Simulation summary

V2RhPt (space group Cmmm) / r²SCAN / D(E) averaged from about 0.2 eV below to about 0.2 eV above EF: 0.852 states/eV per atom / Fermi velocity averaged over the Fermi surface: 4.234 10⁵ m/s / Hill-averaged shear modulus GH: 128.1 GPa / E_Hill: 330.2 GPa / Voigt-Reuss-Hill Poisson ratio ν_VRH: 0.289 / longitudinal acoustic velocity (polycrystalline average): 5.978 km/s
MgCd2Zn6 (space group C2/m) / optB88-vdW / D(E) averaged from about 0.2 eV below to about 0.2 eV above EF: 0.257 states/eV per atom
Ir3AgCu4 (space group Cm), +1% biaxial strain in the (001) plane, other dimensions held / PBEsol / D(E) averaged from about 0.2 eV below to about 0.2 eV above EF: 1.072 states/eV per atom / strain energy per atom: 4.038 meV/atom / half-trace of the in-plane stress tensor (compression negative): 4.656 GPa
Ga3BN2As2 (space group Pm) / PBEsol / D(E) averaged from about 0.2 eV below to about 0.2 eV above EF: 0.036 states/eV per atom
Ti2MnIn (space group P4/mmm) / HSE06 / D(E) averaged from about 0.2 eV below to about 0.2 eV above EF: 0.257 states/eV per atom / Fermi velocity averaged over the Fermi surface: 3.967 10⁵ m/s
Ti2MoAl (space group P4/mmm) / PBEsol / D(E) averaged from about 0.2 eV below to about 0.2 eV above EF: 0.651 states/eV per atom / Fermi velocity averaged over the Fermi surface: 3.613 10⁵ m/s / Hill-averaged shear modulus GH: 62.61 GPa / E_Hill: 164.3 GPa / elastic constant C11: 241.1 GPa / elastic constant C12: 111.7 GPa
Ti3Pd2PtGe2Si (space group Amm2) / HSE06 / D(E) averaged from about 0.2 eV below to about 0.2 eV above EF: 0.271 states/eV per atom
Cu3SbS4 (space group P-43m), -2% biaxial strain in the (110) plane / SOGGA / D(E) averaged from about 0.2 eV below to about 0.2 eV above EF: 0.210 states/eV per atom